First-principles data

2H-MoS2 [P63/mmc], vacancy of S, 2H polytype, at the measured lattice, charge 0, atom: S with 3 Mo at 2.36 Å, 3.2 Å from the defect; PBEsol ΔSCF on r²SCAN geometries (remark: such values missed their lab check, which had only other elements); S 2p BE shift vs. pristine crystal -0.06 eV
monoclinic HfO2 [P21/c], S on O's site next to a vacancy of O, charge +2, on the O site with 3 Hf at 2.04 to 2.14 Å, atom: S with 4 Hf at 2.43 to 2.71 Å and 6 O at 2.64 to 3.13 Å, part of the defect; r²SCAN ΔSCF (remark: such values missed their lab check, which had only other elements); S 2p BE shift referenced to the sulfur-on-oxygen defect with charge 0 1.00 eV; initial-state term of ΔEB(S 2p) (reference: S on the O site, defect charge 0) 1.04 eV; S 2p XPS shift due to final-state effects (referenced to sulfur substituting for oxygen in the 0 charge state) -0.04 eV